At the GGA-PBEsol level, Fr2NaAlCl6 (space group Fm-3m) shows a shear modulus (Hill average) of 12.98 GPa, a Young's modulus (Hill average) of 32.72 GPa, an elastic constant C11 of 39.69 GPa, an elastic constant C12 of 14.34 GPa and an elastic constant C44 of 13.18 GPa. According to PET-OMAD-S (machine-learned potential), molybdenum replacing tantalum in 2H-TaS₂ (1-in-8 replacement) (remark: doubtful: it includes the strain energy of another functional's geometry) has a substitution energy of 0.50 eV. At the r2SCAN+D3(BJ)-ATM level, tetragonal V₃P (space group I4̄) shows a density of states within about 0.4 eV of the Fermi level of 0.786 states/eV per atom. According to mBEEF, tetragonal Rb₂MgMnF₆ (space group P4/mmm) (remark: not the ground state) has a formation energy of -3.25 eV/atom. According to r²SCAN, a neutral Ti-on-Al antisite (site 2 of 2) in TiMnIr2Co2Al2 (space group P-4m2) (32-atom cell, from the pure elements) has a formation energy of 0.27 eV. According to r²SCAN, the (112̄0) surface plane of trigonal BaSrAg₂Zn₂ (space group P3̄m1) (6.9 Å thin film) has a mean distance to the nearest neighbour of 2.861 Å, a distance between the film's outermost nuclei of 4.650 Å and a shortest distance between two atoms of 2.600 Å. According to GGA-PBEsol, the (111) surface of SmTl3 (space group Pm-3m) (5.5 Å film) has a mean distance to the nearest neighbour of 3.188 Å, a distance between the film's outermost nuclei of 2.869 Å and a shortest distance between two atoms of 3.165 Å. According to r2SCAN+SOC, the (112̄0) surface plane of rhombohedral YSc₂Pd₄Zn (space group R3̄m) (6.8 Å thin film) has a density of states within about 0.2 eV of the Fermi level of 0.602 states/eV per atom. According to r²SCAN, the (0 0 1) surface plane of monoclinic LaRuSn (space group C2/m) (9.9 Å thin film) has a work function of 2.75 eV. According to r2SCAN+SOC, the (110) surface of Sc3Ir2Zn (space group P4/mmm) (4.5 Å film) (remark: doubtful: it includes the strain energy of another functional's geometry) has a surface energy of 1.54 J/m2. At the SevenNet-l3i5 (machine-learned potential) level, tetragonal Zr₄Ta₃Nb₄VN₄ (space group I4mm) shows a formation energy of -0.80 eV/atom. At the SG4 level, lithium replacing zinc in tetragonal TiCu₄ZnAl₂ (space group P4/mmm) (1-in-4 replacement) shows a density of states within about 0.4 eV of the Fermi level of 0.388 states/eV per atom.